Calculated properties

| compound | symmetry | functional | bandwidth of hyperbolic dispersion [eV] | average imaginary part of the interband relative permittivity (800–2500 nm) |
|---|---|---|---|---|
| La-Ni-Al compound LaNi2Al9 | No. 191 | r2SCAN | 0.00 | 45 |